Compound, Space group, System, Theory, Remark, Top optical phonon [cm⁻¹]
HgGeS, "P3m1, trigonal", +2.4% biaxial strain in the (0001) plane, rVV10, without LO-TO splitting, 322